CrFe2Al3 in R32 by PBE => lattice parameter along the a axis 4.662 Å, unit-cell parameter c 24.63 Å
Sn₂GeSiO₈ in No. 35, -4.5% uniaxial strain along [001] by SevenNet-0 (machine-learned potential) => atomic volume 10.5 Å³/atom
Pb₃Hg₃S₃TeSe₂ in No. 157 by PET-OMAD-S (machine-learned potential) => ΔEf -0.19 eV per atom
TaNb2AsO10 in Pm, -1% uniaxial strain along [010] by HSE06 => calculated bandgap energy 1.78 eV
LiZnAsO4 in I-4 by PBE => ΔEf -1.59 eV per atom
4H-gallium monoselenide by PBE+D3(BJ) => Voigt–Reuss–Hill shear modulus 19.64 GPa, VRH-averaged elastic modulus E 48.92 GPa, elastic stiffness c11 93.05 GPa, elastic stiffness c12 24.51 GPa, elastic stiffness c13 10.98 GPa
SnMgO₂ in No. 99 by PBE+D3(BJ) => calculated bandgap energy 1.48 eV
Ru₂Co₃Au₃ in No. 99, +2% uniaxial strain along [100] by RPBE => magnetic moment 1.00 μB per atom